Computed values

Q: What does r2SCAN+rVV10 give for rhombohedral Ca₂Pt₃O₈(0001) with a hexagonal Nb₂GaC(0001) overlayer (remark: this method failed a lab check: work of separation)?
A: The separation work is 4.35 J m-2.

Q: What does r2SCAN+rVV10 give for I-42d CuAlS2(110) on F-43m GaSb(110)?
A: The separation work is 0.501 J m-2, the shortest interatomic distance across the interface is 2.38 Å and the interfacial dipole energy is 0.535 eV.

Task: estimate the r2SCAN+rVV10 with HSE06 band edges result for a vertical PtSSe/MoTeS heterostructure of monolayers (remark: this method failed a lab check: barrier for holes).
Answer: valence band step from the top layer to the bottom layer -0.128 eV

Q: What does r2SCAN+rVV10 give for cubic Ar(111) with a hexagonal GaN(0001)A overlayer, fit 2?
A: The separation work is 0.211 J m-2, the shortest interatomic distance across the interface is 3.03 Å and the interfacial dipole energy is 0.674 eV.

Q: What does r2SCAN+rVV10 give for rhombohedral KErTe₂(10-14) with a monoclinic Ba₃As₁₄(010) overlayer?
A: The separation work is 0.460 J m-2, the shortest interatomic distance across the interface is 2.77 Å and the interfacial dipole energy is 0.276 eV.

Q: What does r²SCAN give for Zn₂GeS₄ (space group #82)?
A: The theoretical band-gap energy is 2.42 eV.

Q: What does r2SCAN+rVV10 with HSE06 band edges give for cubic ThN(100)/monoclinic Lu₂Si₂O₇(110) (remark: this method failed a lab check: a barrier's change between two metals on one substrate)?
A: The electron Schottky barrier is 1.15 eV and the hole Schottky barrier is 5.57 eV.

Task: estimate the r2SCAN+rVV10 with HSE06 band edges result for a film of cubic Na₂Te(110) on cubic BaSnO₃(110).
Answer: valence band step from the substrate to the film 2.03 eV and conduction band step from the substrate to the film 2.17 eV

Task: estimate the r2SCAN+rVV10 with HSE06 band edges result for a film of cubic GaP(110) on cubic TlCl(110).
Answer: valence band step from the substrate to the film 1.48 eV and conduction band step from the substrate to the film 1.42 eV

Q: What does r²SCAN give for amorphous Ti0.9Ga0.1O1.95 on 4H-SiC (remark: a learned potential made the glass)?
A: The insulator density is 3.49 g/cc and the electronic contribution to the insulator's dielectric constant is 4.62.

Task: estimate the r2SCAN+rVV10 result for Pnma Ni2Si(001) on Ama2 Sr2GeSe4(010).
Answer: shortest interatomic distance across the interface 2.31 Å and interfacial dipole energy 1.73 eV

Q: What does r2SCAN+rVV10 give for monoclinic Ca₃V₂O₈(100) with a tetragonal Bi₂O₂Se(112) overlayer?
A: The separation work is 1.18 J m-2, the shortest interatomic distance across the interface is 2.35 Å and the interfacial dipole energy is -0.470 eV.